Relaxed structures from a DFT study of interstitial C near the interface of SiO2 on the polar faces of 4H-SiC (model 3)

They can include metastable forms and reference structures, such as a clean host or a free molecule. Learned potentials proposed many of the starting structures, and made any amorphous part.

A periodic cell (C92H8O62Si119, charge +1, net moment 1 μB), relaxed in HSE06:
281
Lattice="11.0972 0 0 -0.4268 11.089 0 -0.2774 0.1456 26.3739" pbc="T T T"
C 4.114 4.493 0.604
C 3.269 7.484 0.596
C 8.028 0.788 0.681
C 5.026 1.525 0.709
C 10.126 3.013 0.739
C 7.131 3.764 0.684
C 5.503 9.644 0.688
C 0.034 0.055 0.757
C 1.953 2.182 0.755
C 1.149 5.22 0.753
C 9.292 5.969 0.8
C 6.307 6.71 0.768
C 0.33 8.173 0.8
C 8.508 8.979 0.822
C 2.408 10.412 0.839
Si 3.709 2.75 1.241
Si 9.768 1.264 1.283
Si 6.734 2.027 1.316
Si 0.723 3.497 1.345
Si 8.845 4.243 1.327
Si 5.842 4.981 1.305
Si 2.861 5.739 1.268
Si 5.006 7.94 1.307
Si 4.183 10.884 1.288
Si -0.109 6.456 1.374
Si 8.024 7.205 1.354
Si 2.025 8.659 1.379
Si 10.225 9.447 1.413
Si 7.171 10.182 1.373
Si 1.622 0.544 1.628
C 9.727 1.276 3.207
C 6.726 2.022 3.205
C 3.72 2.761 3.169
C 0.745 3.499 3.237
C 8.852 4.237 3.221
C 5.856 4.98 3.197
C 2.883 5.73 3.181
C 8.014 7.216 3.237
C 5.007 7.941 3.204
C 7.164 10.163 3.246
C 4.167 10.888 3.203
C -0.099 6.46 3.257
C 2.038 8.667 3.266
C 10.175 9.427 3.29
C 1.613 0.544 3.418
Si 6.299 0.298 3.848
Si 8.438 2.509 3.837
Si 5.435 3.256 3.818
Si 2.458 4.001 3.828
Si 7.574 5.474 3.836
Si 4.582 6.215 3.831
Si 6.721 8.432 3.849
Si 3.344 1.048 3.886
Si 0.309 1.793 3.908
Si 10.563 4.736 3.861
Si 1.61 6.944 3.87
Si 9.724 7.696 3.879
Si 3.741 9.169 3.861
Si 0.766 9.886 3.946
Si 8.877 10.653 3.874
C 6.301 0.295 5.743
C 8.438 2.512 5.738
C 5.444 3.256 5.721
C 2.464 4.001 5.734
C 7.579 5.475 5.734
C 4.589 6.218 5.73
C 6.723 8.429 5.743
C 3.33 1.045 5.774
C 0.322 1.788 5.789
C 10.574 4.74 5.756
C 1.613 6.952 5.764
C 9.721 7.696 5.771
C 3.741 9.174 5.758
C 0.761 9.902 5.82
C 8.869 10.649 5.769
Si 6.725 2.023 6.346
Si 5.868 4.984 6.343
Si 1.613 0.553 6.4
Si 9.714 1.286 6.381
Si 3.743 2.774 6.364
Si 0.76 3.514 6.38
Si 8.866 4.243 6.352
Si 2.89 5.722 6.368
Si -0.094 6.466 6.382
Si 8.009 7.201 6.362
Si 5.017 7.939 6.365
Si 2.042 8.671 6.404
Si 10.144 9.415 6.408
Si 7.157 10.15 6.368
Si 4.173 10.894 6.379
C 6.725 2.02 8.234
C 8.877 4.248 8.239
C 5.869 4.986 8.233
C 8.017 7.204 8.248
C 1.609 0.554 8.3
C 9.721 1.283 8.26
C 3.738 2.771 8.251
C 0.767 3.514 8.274
C 2.888 5.726 8.263
C -0.087 6.476 8.276
C 5.016 7.939 8.257
C 2.037 8.678 8.296
C 10.147 9.42 8.303
C 7.159 10.143 8.26
C 4.164 10.892 8.265
Si 7.162 3.754 8.829
Si 10.991 0.058 8.924
Si 8.014 0.784 8.857
Si 5.01 1.534 8.863
Si 2.044 2.282 8.91
Si 10.153 3.005 8.87
Si 4.16 4.489 8.873
Si 1.184 5.241 8.9
Si 9.302 5.98 8.872
Si 6.312 6.715 8.857
Si 3.313 7.446 8.903
Si 0.333 8.196 8.937
Si 8.444 8.916 8.912
Si 5.446 9.664 8.883
Si 2.461 10.403 8.915
C 8.012 0.775 10.733
C 7.171 3.757 10.697
C 6.319 6.72 10.737
C -0.114 0.066 10.838
C 5.004 1.53 10.752
C 2.05 2.286 10.828
C 10.16 2.997 10.759
C 4.152 4.488 10.771
C 1.184 5.247 10.805
C 9.32 5.986 10.76
C 3.309 7.449 10.809
C 8.452 8.907 10.828
C 5.441 9.665 10.777
C 2.456 10.407 10.82
C 0.338 8.209 10.862
Si 6.731 2.024 11.272
Si 8.889 4.253 11.305
Si 5.882 4.989 11.288
Si 1.602 0.556 11.431
Si 9.675 1.297 11.421
Si 3.775 2.768 11.433
Si 0.751 3.522 11.395
Si 2.888 5.728 11.422
Si -0.088 6.478 11.45
Si 8.024 7.162 11.423
Si 5.031 7.931 11.374
Si 7.157 10.147 11.379
Si 4.165 10.899 11.407
Si 2.053 8.692 11.481
Si 10.144 9.436 11.497
C 6.726 2.003 13.084
C 8.926 4.263 13.135
C 5.866 4.995 13.107
C 5.039 7.905 13.25
C 1.591 0.581 13.324
C 0.742 3.534 13.313
C 7.142 10.13 13.257
C 4.171 10.904 13.321
C 9.629 1.32 13.36
C 3.823 2.764 13.429
C 2.897 5.734 13.366
C -0.065 6.485 13.373
C 8.026 7.113 13.352
C 2.085 8.71 13.428
C 10.144 9.458 13.455
Si 6.325 0.348 13.778
Si 0.26 1.806 13.834
Si 8.29 2.664 13.849
Si 2.477 3.99 13.849
Si 4.663 6.171 13.837
Si 6.75 8.371 13.829
Si 5.673 3.312 13.871
Si 10.527 4.767 13.898
Si 7.545 5.276 13.864
Si 3.314 1.028 13.956
Si 1.634 6.99 14.022
Si 9.709 7.685 13.999
Si 3.859 9.163 13.967
Si 0.79 9.961 14.027
Si 8.781 10.673 13.986
C 7.174 3.743 15.091
O 6.453 0.581 15.393
O 0.12 1.92 15.457
O 10.295 4.772 15.549
O 4.863 5.982 15.452
H 9.697 7.65 15.481
O 6.718 8.279 15.452
O 3.162 0.946 15.611
O 4.23 9.139 15.598
O 8.47 10.706 15.623
O 1.672 7.062 15.678
O 0.975 10.114 15.683
C 2.627 3.811 15.774
H 7.167 3.735 16.176
Si 7.121 11.119 16.448
Si 5.569 8.759 16.483
Si 1.836 11.123 16.622
O 2.056 3.301 16.706
Si 0.586 2.288 16.905
Si 4.752 6.071 17.053
Si 10.461 4.827 17.152
Si 1.823 6.659 17.242
O 6.312 9.966 17.266
O 1.249 0.997 17.53
O 7.941 1.205 17.463
O 3.219 5.911 17.477
O 5.261 7.543 17.499
O 0.731 5.538 17.555
O 10.682 3.265 17.657
O 5.527 4.862 17.766
O 2.742 10.508 17.787
O 9.343 5.623 17.988
O 1.706 7.784 18.381
Si 7.616 1.669 18.959
O 7.053 3.183 18.983
Si 5.734 4.098 19.178
Si 2.598 10.524 19.41
Si 9.593 6.309 19.468
O 10.472 7.679 19.468
O 4.476 3.161 19.577
O 6.536 0.69 19.672
Si 0.888 8.212 19.73
O 9.007 1.596 19.782
O 1.177 9.814 19.805
O 3.844 9.613 19.9
O 3.07 0.946 20.01
O 8.137 6.689 20.005
O 5.968 5.209 20.319
O 10.372 5.174 20.334
O 5.853 7.855 20.53
Si 3.85 2.187 20.726
Si 6.745 6.54 20.8
Si 4.772 8.941 21.045
O 1.359 7.622 21.166
Si 6.28 0.61 21.284
Si 9.058 1.678 21.393
O 5.018 1.545 21.64
O 2.924 3.072 21.699
O 5.585 10.17 21.731
O 9.444 3.171 21.815
Si 10.354 4.495 21.807
O 10.111 0.634 22.012
O 7.595 1.254 21.966
O 2.807 5.718 22.085
O 3.79 8.167 22.051
Si 2.466 7.288 22.308
O 0.709 4.168 22.398
O 7.095 6.346 22.366
Si 2.31 4.266 22.599
O 9.633 5.551 22.766
O 8.758 9.62 23.28
Si 8.247 5.977 23.43
Si 9.498 11.049 23.463
O 2.015 7.601 23.865
O -0.129 11.043 24.127
O 2.723 4.179 24.176
O 8.649 7.261 24.299
Si 8.061 8.729 24.436
O 9.011 0.819 24.469
O 7.776 4.889 24.495
O 6.455 8.625 24.534
O 5.283 4.139 24.616
O 7.128 2.421 24.677
O 3.964 9.103 24.699
O 5.949 11.101 24.684
O 4.062 6.399 24.764
Si 3.913 4.816 25.106
Si 3.165 7.729 25.061
Si 7.582 0.987 25.204
Si 6.757 3.872 25.205
Si 5.384 9.671 25.208
Si 0.821 0.4 25.578
O 1.362 1.97 25.729
O 8.547 9.406 25.811
O 1.741 10.558 25.806
H 4.756 1.653 25.985
H 9.883 3.182 26.016
H 0.816 5.358 26.029
H 6.048 6.859 26.047
H 9.046 6.132 26.085
H 0.051 8.331 26.078

A periodic cell (C92H8O62Si119, net moment 2 μB), relaxed in HSE06:
281
Lattice="11.0972 0 0 -0.4268 11.089 0 -0.2774 0.1456 26.3739" pbc="T T T"
C 4.121 4.493 0.61
C 3.282 7.481 0.607
C 0.04 0.055 0.749
C 8.035 0.789 0.677
C 5.032 1.526 0.706
C 1.959 2.182 0.75
C 10.133 3.013 0.733
C 7.135 3.763 0.683
C 5.511 9.645 0.688
C 1.159 5.221 0.751
C 9.301 5.969 0.791
C 6.316 6.71 0.766
C 0.339 8.173 0.795
C 8.516 8.979 0.815
C 2.413 10.412 0.831
Si 3.716 2.749 1.242
Si 9.775 1.265 1.28
Si 6.74 2.026 1.315
Si 0.73 3.497 1.343
Si 8.852 4.243 1.322
Si 5.85 4.981 1.306
Si 2.869 5.737 1.275
Si 8.034 7.204 1.349
Si 5.018 7.941 1.312
Si 4.189 10.885 1.285
Si -0.1 6.456 1.37
Si 2.033 8.66 1.378
Si 10.233 9.446 1.408
Si 7.181 10.183 1.37
Si 1.628 0.544 1.622
C 9.737 1.276 3.201
C 6.734 2.021 3.201
C 3.728 2.76 3.166
C 0.754 3.498 3.232
C 8.862 4.236 3.214
C 5.865 4.98 3.194
C 2.891 5.729 3.181
C 8.025 7.216 3.23
C 5.017 7.942 3.203
C 7.174 10.163 3.24
C 4.174 10.888 3.197
C -0.09 6.46 3.251
C 2.046 8.668 3.262
C 10.184 9.427 3.283
C 1.62 0.544 3.411
Si 6.307 0.297 3.846
Si 8.447 2.509 3.836
Si 5.443 3.254 3.816
Si 2.466 4.001 3.828
Si 7.585 5.475 3.832
Si 4.591 6.215 3.83
Si 6.733 8.432 3.845
Si 3.35 1.047 3.884
Si 0.318 1.793 3.907
Si 10.573 4.736 3.859
Si 1.618 6.944 3.869
Si 9.735 7.697 3.877
Si 3.75 9.171 3.86
Si 0.774 9.888 3.943
Si 8.887 10.653 3.872
C 6.309 0.293 5.737
C 8.447 2.511 5.733
C 5.451 3.255 5.712
C 2.473 4 5.729
C 7.593 5.475 5.724
C 4.599 6.217 5.723
C 6.737 8.429 5.733
C 3.338 1.043 5.766
C 0.332 1.788 5.786
C 10.586 4.74 5.751
C 1.623 6.953 5.759
C 9.734 7.697 5.765
C 3.749 9.176 5.751
C 0.769 9.905 5.814
C 8.881 10.649 5.762
Si 6.731 2.021 6.344
Si 5.882 4.983 6.333
Si 1.623 0.554 6.407
Si 9.725 1.286 6.382
Si 3.751 2.769 6.36
Si 0.771 3.514 6.383
Si 8.879 4.243 6.351
Si 2.899 5.721 6.369
Si -0.082 6.466 6.384
Si 8.023 7.2 6.358
Si 5.03 7.94 6.355
Si 2.049 8.675 6.4
Si 10.155 9.416 6.41
Si 7.168 10.149 6.363
Si 4.179 10.895 6.382
C 6.728 2.017 8.225
C 3.743 2.764 8.236
C 8.893 4.247 8.229
C 5.888 4.984 8.211
C 8.032 7.203 8.239
C 5.032 7.942 8.235
C 7.171 10.143 8.247
C 1.62 0.556 8.304
C 9.731 1.283 8.257
C 0.78 3.512 8.271
C 2.9 5.725 8.259
C -0.075 6.476 8.274
C 2.042 8.682 8.282
C 10.16 9.42 8.3
C 4.169 10.895 8.265
Si 7.18 3.749 8.818
Si 4.183 4.475 8.849
Si 6.323 6.715 8.842
Si -0.095 0.058 8.93
Si 8.019 0.786 8.85
Si 5.01 1.539 8.877
Si 2.056 2.285 8.927
Si 10.168 3.005 8.876
Si 1.19 5.236 8.908
Si 9.316 5.979 8.875
Si 3.327 7.46 8.88
Si 0.345 8.195 8.944
Si 8.456 8.917 8.909
Si 5.458 9.667 8.871
Si 2.467 10.399 8.928
C 8.01 0.779 10.715
C 7.195 3.747 10.675
C 4.191 4.468 10.72
C 6.331 6.72 10.713
C -0.105 0.066 10.837
C 4.991 1.542 10.769
C 2.061 2.289 10.844
C 10.18 2.997 10.756
C 1.193 5.241 10.815
C 9.336 5.984 10.758
C 3.329 7.47 10.762
C 8.463 8.909 10.818
C 5.455 9.672 10.752
C 2.457 10.393 10.833
C 0.348 8.207 10.867
Si 6.727 2.026 11.272
Si 8.908 4.247 11.304
Si 5.911 4.978 11.254
Si 2.936 5.724 11.305
Si 5.046 7.941 11.348
Si 9.673 1.297 11.408
Si 8.031 7.16 11.411
Si 7.167 10.153 11.364
Si 4.172 10.896 11.402
Si 1.613 0.557 11.451
Si 3.761 2.798 11.502
Si 0.769 3.513 11.451
Si -0.072 6.483 11.476
Si 2.059 8.666 11.514
Si 10.155 9.438 11.504
C 6.707 2.006 13.082
C 8.945 4.248 13.129
C 5.95 4.96 13.059
C 3.199 5.769 13.096
C 5.082 7.946 13.219
C 7.153 10.142 13.233
C 1.599 0.582 13.337
C 9.589 1.299 13.314
C 0.699 3.478 13.347
C 8.008 7.115 13.325
C 4.18 10.882 13.297
C -0.121 6.503 13.387
C 3.776 2.805 13.537
C 2.075 8.669 13.488
C 10.143 9.464 13.457
Si 6.323 0.343 13.764
Si 8.284 2.656 13.836
Si 4.841 6.199 13.766
Si 6.77 8.403 13.805
Si 0.195 1.758 13.852
Si 5.658 3.318 13.894
Si 10.531 4.758 13.915
Si 7.583 5.258 13.856
Si 3.348 1.013 13.971
Si 9.66 7.696 13.991
Si 3.86 9.145 13.974
Si 8.776 10.677 13.976
Si 0.791 9.98 14.061
Si 2.281 3.752 14.325
C 2.44 5.562 14.255
Si 1.424 7.075 14.312
C 7.184 3.743 15.088
O 6.449 0.564 15.379
O 5.015 5.982 15.379
O 6.751 8.318 15.427
O -0.069 1.729 15.457
H 9.607 7.669 15.469
O 3.339 0.796 15.599
O 10.29 4.841 15.553
O 4.246 9.097 15.6
O 8.457 10.698 15.609
O 0.949 10.195 15.701
O 1.937 3.298 15.878
O 1.251 7.457 15.912
H 7.198 3.731 16.173
Si 7.119 11.116 16.438
Si 5.599 8.751 16.473
Si 0.786 2.415 16.631
Si 1.887 11.16 16.624
Si 4.735 6.093 16.961
Si 10.534 4.808 17.152
O 3.168 6.08 17.192
Si 1.741 6.772 17.3
O 6.316 9.964 17.268
O 1.461 1.203 17.432
O 7.913 1.203 17.461
O -0.234 3.268 17.548
O 5.326 7.515 17.474
O 0.744 5.582 17.635
O 5.367 4.845 17.75
O 2.674 10.444 17.826
O 9.366 5.547 18.003
O 1.782 7.724 18.597
Si 7.568 1.683 18.942
O 6.964 3.181 18.935
Si 5.646 4.094 19.15
Si 2.539 10.5 19.441
Si 9.586 6.263 19.461
O 10.452 7.647 19.499
O 4.41 3.152 19.599
O 6.51 0.688 19.675
O 8.949 1.653 19.788
Si 0.849 8.2 19.833
O 3.799 9.604 19.937
O 1.122 9.806 19.883
O 3.026 0.92 20.049
O 8.115 6.651 19.975
O 5.92 5.206 20.287
O 10.352 5.149 20.369
O 5.829 7.844 20.541
Si 3.806 2.166 20.743
Si 6.722 6.52 20.77
Si 4.739 8.923 21.058
Si 6.25 0.595 21.282
O 1.261 7.644 21.302
Si 9.016 1.685 21.394
O 4.991 1.531 21.647
O 2.902 3.053 21.741
O 5.56 10.155 21.738
Si 10.332 4.475 21.836
O 9.4 3.165 21.866
O 10.087 0.641 21.995
O 7.566 1.229 21.977
O 2.761 5.709 22.108
O 3.762 8.141 22.069
O 7.086 6.318 22.338
O 0.681 4.134 22.438
Si 2.431 7.279 22.357
Si 2.281 4.251 22.623
O 9.629 5.54 22.801
O 8.768 9.623 23.273
Si 8.227 5.976 23.42
Si 9.498 11.057 23.447
O 2.011 7.583 23.924
O -0.127 11.061 24.113
O 2.705 4.185 24.201
O 8.629 7.265 24.283
Si 8.063 8.737 24.427
O 9.013 0.812 24.467
O 7.74 4.912 24.502
O 6.457 8.641 24.527
O 5.266 4.105 24.624
O 7.148 2.429 24.674
O 3.967 9.098 24.709
O 5.942 11.113 24.689
O 4.083 6.393 24.774
Si 3.91 4.811 25.114
Si 3.182 7.72 25.084
Si 7.586 0.99 25.201
Si 6.748 3.87 25.207
Si 5.386 9.678 25.209
Si 0.824 0.404 25.569
O 1.368 1.972 25.724
O 8.556 9.403 25.804
O 1.744 10.56 25.798
H 4.762 1.655 25.982
H 9.892 3.181 26.01
H 0.83 5.359 26.027
H 6.054 6.86 26.045
H 9.054 6.133 26.076
H 0.064 8.33 26.072

A periodic cell (C92H8O62Si119, charge -1, net moment 1 μB), relaxed in HSE06:
281
Lattice="11.0972 0 0 -0.4268 11.089 0 -0.2774 0.1456 26.3739" pbc="T T T"
C 4.119 4.492 0.612
C 3.277 7.482 0.604
C 8.033 0.789 0.682
C 5.029 1.526 0.71
C 10.131 3.014 0.739
C 7.135 3.764 0.688
C 5.509 9.645 0.691
C 0.037 0.055 0.755
C 1.956 2.183 0.755
C 1.155 5.221 0.755
C 9.298 5.969 0.797
C 6.313 6.71 0.77
C 0.336 8.173 0.8
C 8.514 8.978 0.82
C 2.411 10.412 0.836
Si 3.713 2.75 1.249
Si 9.772 1.266 1.288
Si 6.737 2.027 1.322
Si 8.85 4.244 1.332
Si 5.847 4.982 1.313
Si 2.866 5.738 1.279
Si 5.014 7.94 1.316
Si 4.186 10.885 1.293
Si 0.728 3.498 1.351
Si -0.103 6.457 1.378
Si 8.031 7.204 1.357
Si 2.031 8.66 1.384
Si 10.231 9.446 1.417
Si 7.178 10.182 1.377
Si 1.626 0.544 1.629
C 9.733 1.277 3.206
C 6.73 2.022 3.205
C 3.724 2.761 3.17
C 0.75 3.499 3.237
C 8.858 4.238 3.22
C 5.861 4.981 3.198
C 2.888 5.731 3.183
C 8.021 7.217 3.235
C 5.013 7.942 3.205
C 7.17 10.164 3.244
C 4.17 10.889 3.201
C -0.094 6.46 3.256
C 2.043 8.668 3.265
C 10.181 9.427 3.288
C 1.617 0.545 3.415
Si 8.443 2.51 3.845
Si 5.439 3.256 3.826
Si 2.462 4.002 3.838
Si 7.58 5.475 3.843
Si 4.587 6.216 3.839
Si 6.304 0.298 3.854
Si 3.347 1.049 3.893
Si 0.315 1.794 3.916
Si 10.569 4.737 3.87
Si 1.615 6.945 3.879
Si 9.731 7.697 3.887
Si 6.729 8.433 3.854
Si 3.746 9.171 3.868
Si 8.884 10.654 3.881
Si 0.771 9.888 3.953
C 6.305 0.295 5.74
C 8.442 2.513 5.737
C 5.446 3.257 5.718
C 2.468 4.003 5.734
C 7.586 5.476 5.731
C 4.593 6.219 5.728
C 6.731 8.43 5.737
C 3.333 1.046 5.771
C 0.327 1.79 5.789
C 10.581 4.741 5.757
C 1.619 6.954 5.764
C 9.729 7.697 5.771
C 3.746 9.177 5.755
C 0.766 9.905 5.818
C 8.877 10.65 5.766
Si 5.873 4.985 6.35
Si 1.618 0.556 6.416
Si 9.72 1.288 6.391
Si 6.727 2.024 6.354
Si 3.745 2.774 6.374
Si 0.766 3.516 6.396
Si 8.872 4.244 6.362
Si 2.894 5.723 6.384
Si -0.085 6.466 6.398
Si 8.017 7.202 6.369
Si 5.024 7.94 6.368
Si 2.046 8.675 6.414
Si 10.152 9.417 6.42
Si 7.164 10.151 6.372
Si 4.175 10.897 6.39
C 6.723 2.022 8.228
C 3.737 2.771 8.245
C 8.885 4.249 8.235
C 5.874 4.987 8.224
C 8.025 7.205 8.243
C 5.026 7.943 8.241
C 7.167 10.145 8.248
C 1.613 0.558 8.305
C 9.726 1.285 8.26
C 0.774 3.514 8.277
C 2.894 5.728 8.266
C -0.077 6.476 8.28
C 2.042 8.684 8.289
C 10.156 9.42 8.303
C 4.165 10.898 8.265
Si 7.169 3.756 8.832
Si 10.998 0.059 8.939
Si 8.013 0.788 8.857
Si 5.004 1.543 8.883
Si 2.049 2.286 8.939
Si 10.161 3.008 8.887
Si 4.166 4.483 8.885
Si 1.19 5.236 8.931
Si 9.312 5.981 8.885
Si 6.317 6.716 8.858
Si 3.322 7.457 8.907
Si 8.451 8.918 8.918
Si 5.453 9.668 8.878
Si 2.462 10.403 8.935
Si 0.344 8.196 8.957
C 8.003 0.781 10.716
C 7.179 3.758 10.686
C 6.327 6.72 10.724
C -0.112 0.067 10.839
C 4.988 1.546 10.764
C 2.051 2.286 10.846
C 10.168 2.998 10.76
C 4.16 4.477 10.756
C 1.189 5.234 10.825
C 9.332 5.987 10.757
C 3.325 7.468 10.78
C 8.459 8.909 10.82
C 5.452 9.675 10.751
C 2.454 10.406 10.828
C 0.351 8.21 10.868
Si 6.72 2.032 11.276
Si 8.898 4.253 11.312
Si 5.882 4.984 11.282
Si 9.665 1.298 11.414
Si 2.909 5.743 11.425
Si 8.031 7.158 11.423
Si 5.041 7.944 11.36
Si 7.162 10.154 11.37
Si 4.17 10.901 11.401
Si 1.605 0.559 11.464
Si 3.751 2.791 11.512
Si 0.762 3.508 11.465
Si -0.067 6.481 11.484
Si 2.065 8.683 11.53
Si 10.154 9.434 11.511
C 6.704 2.019 13.081
C 8.933 4.263 13.132
C 5.881 4.987 13.089
C 2.998 5.994 13.216
C 5.093 7.959 13.217
C 7.15 10.142 13.235
C 1.579 0.59 13.348
C 9.571 1.294 13.313
C 8.028 7.115 13.337
C 4.193 10.889 13.287
C 0.686 3.449 13.352
C -0.069 6.497 13.373
C 3.78 2.753 13.522
C 2.075 8.752 13.467
C 10.143 9.46 13.453
Si 6.326 0.353 13.759
Si 8.277 2.669 13.835
Si 4.716 6.231 13.769
Si 6.775 8.396 13.807
Si 0.168 1.751 13.866
Si 5.637 3.322 13.893
Si 10.552 4.766 13.908
Si 7.55 5.269 13.854
Si 3.343 0.981 13.966
Si 9.713 7.678 13.991
Si 3.86 9.162 13.956
Si 8.774 10.668 13.972
Si 0.789 9.978 14.058
Si 1.626 7.002 14.172
Si 2.292 3.634 14.346
C 2.396 5.371 14.419
C 7.166 3.745 15.086
O 6.457 0.576 15.376
O 4.965 6.033 15.389
O 6.763 8.315 15.432
O -0.137 1.719 15.472
O 10.239 4.804 15.537
H 9.666 7.659 15.471
O 3.329 0.739 15.595
O 4.262 9.118 15.585
O 8.459 10.686 15.607
O 0.901 10.185 15.706
O 1.529 7.53 15.807
O 1.961 3.128 15.886
H 7.185 3.743 16.17
Si 7.122 11.112 16.428
Si 5.6 8.753 16.462
Si 0.758 2.355 16.645
Si 1.864 11.121 16.618
Si 4.743 6.095 16.975
Si 10.549 4.816 17.115
Si 1.81 6.8 17.21
O 3.202 6.016 17.332
O 6.317 9.968 17.264
O 1.402 1.125 17.451
O 7.927 1.199 17.456
O 0.726 5.673 17.506
O 5.323 7.53 17.481
O -0.186 3.293 17.563
O 5.445 4.855 17.735
O 2.688 10.434 17.82
O 9.385 5.521 18.011
O 1.784 7.753 18.529
Si 7.589 1.674 18.936
O 6.992 3.174 18.957
Si 5.677 4.099 19.136
Si 9.612 6.256 19.45
Si 2.554 10.496 19.427
O 10.473 7.641 19.493
O 4.434 3.16 19.585
O 6.532 0.679 19.672
O 8.97 1.636 19.785
Si 0.88 8.19 19.787
O 3.818 9.606 19.938
O 1.144 9.8 19.886
O 3.048 0.92 20.037
O 8.143 6.644 19.979
O 5.939 5.207 20.286
O 10.382 5.153 20.375
O 5.861 7.85 20.543
Si 3.828 2.169 20.723
Si 6.746 6.518 20.762
Si 4.762 8.924 21.05
Si 6.266 0.596 21.276
O 1.306 7.623 21.257
Si 9.031 1.682 21.389
O 5.009 1.536 21.635
O 2.92 3.05 21.729
O 5.576 10.157 21.74
Si 10.352 4.474 21.834
O 9.422 3.162 21.859
O 10.096 0.638 22.002
O 7.58 1.233 21.976
O 2.79 5.701 22.11
O 3.792 8.135 22.066
O 7.103 6.312 22.335
Si 2.456 7.274 22.334
O 0.701 4.132 22.439
Si 2.302 4.245 22.616
O 9.645 5.528 22.81
O 8.765 9.622 23.278
Si 8.24 5.969 23.418
Si 9.498 11.056 23.453
O 2.022 7.585 23.901
O -0.13 11.056 24.122
O 2.719 4.174 24.198
O 8.634 7.262 24.28
Si 8.063 8.732 24.43
O 9.012 0.811 24.472
O 7.751 4.907 24.504
O 6.457 8.637 24.534
O 5.274 4.113 24.627
O 7.147 2.428 24.68
O 3.968 9.099 24.709
O 5.944 11.11 24.692
O 4.081 6.392 24.776
Si 3.913 4.809 25.117
Si 3.18 7.72 25.078
Si 7.585 0.99 25.207
Si 6.754 3.871 25.212
Si 5.386 9.676 25.214
Si 0.82 0.403 25.577
O 1.364 1.972 25.728
O 8.556 9.397 25.808
O 1.742 10.561 25.802
H 4.759 1.655 25.986
H 9.889 3.182 26.016
H 0.825 5.359 26.031
H 6.053 6.859 26.05
H 9.051 6.133 26.082
H 0.058 8.33 26.077
